Ni2BeSi (No. 225) by r2SCAN → volume 10 Å³/atom